First-principles data

## low-density amorphous structure of InGaZnO₄ at 5.24 grams per cubic centimetre, Ga atom (bonded to 4 O at 1.81 to 1.87 Å) (the lower in coupling of 2 such), pristine structure from quench run 5
LAK on r²SCAN geometries results
remark: such values missed their lab check; a learned potential made the glass
quadrupole coupling C_Q of ⁷¹Ga: -5.6 MHz